We ran MACE-MPA-0 (machine-learned potential) on a neutral Co vacancy defect in Co2 Nb1 Pt1 (P4/mmm, no. 123) (32-atom supercell, elemental reference states) and found that its formation enthalpy is 1.64 eV.
We ran vdW-DF-C09 on neutral antisite Ta on the W sublattice in C3 Nb1 Ta2 W1 (R3m, no. 160) (28-atom supercell, elemental reference states) (remark: doubtful: it includes the strain energy of another functional's geometry) and found that its formation enthalpy is -1.04 eV.
When a neutral Ni vacancy (site 2 of 2) in Ni2PbPtO6 (R3) (40-atom cell, from the pure elements) is calculated with PBEsol, the formation enthalpy is 0.81 eV.
When neutral antisite Hf on the Ag sublattice in Ag1 Hf5 Sn3 (P63/mcm, no. 193) (36-atom supercell, elemental reference states) is calculated with r2SCAN-L (remark: doubtful: it includes the strain energy of another functional's geometry), the formation enthalpy is 1.08 eV.
When a neutral In vacancy defect (site 3 of 3) in Al1 Ga2 In3 P6 (Pm, no. 6) (24-atom supercell, elemental reference states) is calculated with PET-OMat-S (machine-learned potential), the formation enthalpy is 4.01 eV.
When a neutral Sr interstitial in Sr8PtBi5 (I-4) (28-atom cell, from the pure elements) is calculated with r2SCAN+SOC (remark: doubtful: it includes the strain energy of another functional's geometry), the formation enthalpy is 0.31 eV.
We ran PBEsol on a neutral Y vacancy defect in Ba1 Ge2 Y1 Zn2 (P63/mmc, no. 194) (36-atom supercell, elemental reference states) and found that its formation enthalpy is 3.13 eV.
We ran r2SCAN+D3(BJ)-ATM on a neutral O vacancy defect (site 4 of 5) in Al1 Nb1 O7 Sc2 (Cm, no. 8) (33-atom supercell, elemental reference states) and found that its formation enthalpy is 6.34 eV.
When neutral antisite Hf on the Sn sublattice in Hf1 Pt1 S6 Sn1 (P3m1, no. 156) (36-atom supercell, elemental reference states) is calculated with PET-MAD-S 1.6+D3(BJ) (machine-learned potential), the formation enthalpy is -3.58 eV.
We ran HSE06 on a neutral Hf vacancy (14-fold site) in Hf3InN (Cmcm) (30-atom cell, from the pure elements) (remark: doubtful: it includes the strain energy of another functional's geometry) and found that its formation enthalpy is 2.63 eV.
We ran r2SCAN+SOC on a neutral He interstitial in Sc3Ir2Cu (Cmmm) (24-atom cell, from the pure elements) (remark: doubtful: it includes the strain energy of another functional's geometry) and found that its formation enthalpy is 2.48 eV.
When a neutral Pt vacancy (site 3 of 4) in Pt4SSe4Te3 (Pm) (24-atom cell, from the pure elements) is calculated with MACE-MPA-0 (machine-learned potential) (remark: doubtful: it includes the strain energy of another functional's geometry), the formation enthalpy is 2.38 eV.
We ran r2SCAN on neutral interstitial Ge in Ge7 Si6 Sn3 (R3m, no. 160) (48-atom supercell, elemental reference states) (remark: doubtful) and found that its formation enthalpy is 3.20 eV.
We ran MACE-MPA-0 (machine-learned potential) on a neutral Sc vacancy in Sc4Sn3 (I-43d) (28-atom cell, Sn-rich) and found that its formation enthalpy is 0.98 eV.
When a neutral Ru vacancy (8-fold site) in Ru3CoAl4 (P4/mmm) (32-atom cell, from the pure elements) is calculated with optB88-vdW (remark: doubtful: it includes the strain energy of another functional's geometry), the formation enthalpy is 1.04 eV.
We ran PBEsol on a neutral O vacancy defect (next to 1 Mo) in Ge1 La2 Mo1 O8 (I-4, no. 82) (24-atom supercell, elemental reference states) and found that its formation enthalpy is 5.05 eV.
We ran PBEsol on a neutral In vacancy defect (next to 1 P and 3 Sb) in In2 P1 Sb1 (Ima2, no. 46) (32-atom supercell, elemental reference states) and found that its formation enthalpy is 1.79 eV.
We ran r2SCAN+rVV10 on a neutral Cd vacancy defect in Cd1 Pb1 Se2 (R3m, no. 160) (28-atom supercell, elemental reference states) (remark: doubtful) and found that its formation enthalpy is 3.10 eV.
When neutral antisite Ru on the Al sublattice in Al1 Nb2 Ru4 Ti1 (R-3m, no. 166) (32-atom supercell, elemental reference states) is calculated with r2SCAN+SOC, the formation enthalpy is 2.72 eV.
When a neutral O interstitial in Hf2CrIn (P4/mmm) (32-atom cell, from the pure elements) is calculated with PBEsol, the formation enthalpy is -1.94 eV.
When a neutral Rh vacancy defect in Ag1 F5 Rh1 (C2/c, no. 15) (28-atom supercell, elemental reference states) is calculated with r2SCAN, the formation enthalpy is 5.48 eV.
We ran PET-OMat-S (machine-learned potential) on a neutral C interstitial defect in Co1 Ni2 Sb1 (P4/mmm, no. 123) (32-atom supercell, elemental reference states) and found that its formation enthalpy is 0.41 eV.
When neutral antisite Ni on the As sublattice in As1 Ni1 P1 Zr2 (P63/mmc, no. 194) (30-atom supercell, elemental reference states) is calculated with MACE-MPA-0 (machine-learned potential), the formation enthalpy is 2.37 eV.
We ran LDA on a neutral La vacancy defect in lanthanum niobate (P21, no. 4) (24-atom supercell, elemental reference states) (remark: doubtful: it includes the strain energy of another functional's geometry) and found that its formation enthalpy is 14.79 eV.